First-principles data

Compound	Symmetry	Theory	E_f [eV/atom]
rhombohedral Ca₅Pt₉B₂	R-3m, #166	PBE	-0.75